Calculated properties

We ran transition-state theory on r2SCAN+rVV10 (no better than guessing on published processes) on the initial uptake of HfI4 after the inhibitor acetylacetone (enol) (100 Pa; a layer with a one-molecule gap in each cell wherever it stays) on bare Cu(111) versus amorphous SiO2 with 4.1 OH per nm² (precursor at 10 Pa) (remark: this method missed its lab check on sticking probabilities; first steps on ideal surfaces, not a film's selectivity; one patch of a glass that a learned potential made; the reference surface relaxed to a lower form; the slab has a lower form; this approach missed its lab check on selectivity; uptake on Cu(111) may be too high) and found that its log10 of the uptake rate ratio of Cu(111) to SiO2 at 150 °C is 0.0, its log10 of the uptake rate ratio of Cu(111) to SiO2 at 250 °C is 0.0 and its log10 of the uptake rate ratio of Cu(111) to SiO2 at 350 °C is 0.0.
When a Ga dangling bond (backed by three N) with added OH near the interface of Al2O3 on Al0.25Ga0.75N(0001) (interface 1 (Al2O3 on Ga-polar Al0.25Ga0.75N(0001)), 0.8 Å into the Al0.25Ga0.75N) is calculated with HISS (remark: one site in one model; shallow levels aren't counted; a lower structure may be missing; the passivant also bonds to other atoms), the equilibrium defect charge state across the full band gap of Al0.25Ga0.75N is 0.00 e.
When interstitial Ni in Ge-I (charge state 0, 1×10²⁰ defects per cm³) is calculated with PBEsol (partly with r2SCAN force constants) + T-matrix and Boltzmann transport (remark: the same calculation in r2SCAN missed its lab check; the host's gap nearly or wholly closes in this functional; rough, as an atom is too loosely held to be harmonic; sensitive to a small gap between the defect's levels), the lattice thermal conductivity at 300 K with defect scattering from force-constant changes only (defect mass neglected) is 37.7 W/(m K).
We ran BEEF-vdW on rescaled rev-vdW-DF2 geometries on Ru in place of one Si atom 4.4 Å below the Co/Si-terminated CoSi(100) surface (remark: the same calculation in rev-vdW-DF2 missed its lab check on pure metals; the clean slab may be magnetic) and found that its E_sub (Ru replacing Si, solid Ru and Si as references) is 2.68 eV.
When adsorbed CH2C(C)CH2 on ε-TaN(10-11) (N termination) is calculated with r2SCAN+rVV10//rev-vdW-DF2 (remark: the same calculation in rev-vdW-DF2 missed its lab check), the reaction energy of formation from gaseous CH4 and gaseous H2 is 3.59 eV.
We ran RPBE//rev-vdW-DF2 on Ta(C2H5)I4* → Ta(C2H4)I4* + H* on the Al-terminated Al3Ta(110) surface and found that its Ea from the adsorbed reactant is 1.49 eV.
When the breaking of the W-O bond in a cluster model of WO3, WO2(OH)-OWO2OH, on reaction with OH⁻ in the aqueous phase (explicit solvation by 3 extra waters, 1 molar etchant, hydrolytic mechanism) is calculated with DLPNO-CCSD(T)/CBS//B3LYP-D4 plus ωB97M-V/SMD solvation (remark: this method missed its lab check; the change with temperature is unreliable; the metal has fewer neighbors than in many solids, so may react far more easily than its film; the metal may hold too few waters; ωB97M-V's barriers on metals are below measured ones; forms with a further bridge, which can be much lower, were left out), the log10 of the reaction rate per bond in 1/s from the Eyring equation at 80 °C with 1 M etchant is 3.8.
We ran ωB97M-V//PBE0-D3(BJ) on the gas-phase reaction HfF2 → HfF + F (remark: not checked against measurements; spin-orbit coupling is treated only roughly) and found that its BDE_298 is 650.7 kJ/mol, its free energy change ΔG for the reaction at 298 K, 1 bar is 616 kJ/mol, its free energy change ΔG for the reaction at 500 K, 1 bar is 592 kJ/mol and its free energy change ΔG for the reaction at 700 K, 1 bar is 567 kJ/mol.
When the reaction CuCl* → Cu* + Cl* on Al-terminated θ-CuAl2(001) precovered with 2.7 Al per nm² (1.46 nm² of surface per periodic cell) is calculated with rev-vdW-DF2 (remark: this method missed its lab check on clean surfaces' barriers; the surface itself rearranges; an adsorbed state may be short-lived; the saddle has no imaginary mode on a rigid slab), the Ea from the adsorbed reactant is 0.06 eV.
When Hf on In's site next to interstitial O in InGaZnO4 in P2/m (Ga and Zn ordered in rows, charge +2, spin 1/2, on the In site with 6 O at a mean 2.19 Å, about Cs symmetry, nucleus: Hf with 7 O at 2.04 to 2.30 Å, part of the defect, 2.3 Å from the atom with the most spin) is calculated with DD-PBE0 on HSE06 geometries, the spin density integrated over the atom's Voronoi cell is -0.005 electrons.
We ran r2SCAN+rVV10 on the reaction SbH3(g) → SbH2* + H* (dissociative adsorption) at two neighbouring rebonded atoms at a step's foot (bare Si and bare Si) on clean stepped Si(001)-2×1 with rebonded SB steps (cell cross-section 4.73 nm² parallel to the surface) (remark: not checked against measurements; a structure isn't fully relaxed; the steps were kept buckled, though a level form with spins is lower in some methods) and found that its reaction energy relative to the separated reactants is -2.82 eV.
When the initial uptake of MoOCl4 with no inhibitor on bare Mo(110) versus amorphous Ta2O5 with 4.7 OH per nm² (precursor at 10 Pa) is calculated with transition-state theory on optB88-vdW//r2SCAN+rVV10 (no better than guessing on published processes) (remark: r2SCAN+rVV10 missed its lab check on sticking probabilities; first steps on ideal surfaces, not a film's selectivity; one patch of a glass that a learned potential made; the slab has a lower form; this approach missed its lab check on selectivity; uptake on Mo(110) may be too high), the log10 of the uptake rate ratio of Mo(110) to Ta2O5 at 250 °C is 0.0, the log10 of the uptake rate ratio of Mo(110) to Ta2O5 at 400 °C is 0.0 and the log10 of the uptake rate ratio of Mo(110) to Ta2O5 at 550 °C is 0.0.